[PBEsol] tetragonal C1 N1 Ti2 [P4/mmm], -1.6% uniaxial strain along [100]: atomic volume = 9.5 Å³ per atom
[PET-MAD-S 1.6 (machine-learned potential)] trigonal ordered Ge0.75Si0.25 [P3m1]: atomic volume = 22.1 Å³ per atom